DFT results

Formula	Space group	Case	Theory	Result
rhombohedral Cd5Pb2Se7	R3m	-	r2SCAN	crystallographic density Dx 5.735 g/cc; ⟨dNN⟩ 2.696 Å; length of lattice vector a 4.368 Å; cell parameter along the c axis 80.39 Å; average distance from the Pb site to its 4 nearest neighbors 2.955 Å
Y2Ag2MgGa2	P1	P1 order	r2SCAN	crystallographic density Dx 6.286 g/cc; ⟨dNN⟩ 2.782 Å; length of lattice vector a 5.730 Å; lattice parameter b 7.149 Å; cell parameter along the c axis 8.109 Å